{"formula": "oxygen-vacancy–hydrogen complex near the interface of amorphous-HfO2-capped monolayer WS2", "case": "1.1 Å into the amorphous HfO2 from interface 1", "xc": "HSE06+D3(BJ)", "remark": "one site in one model; a metastable level; the passivant doesn't stay bonded at the defect; this method missed its lab check", "defect level (+2/+1) above the valence band edge of monolayer WS2 [eV]": 0.05}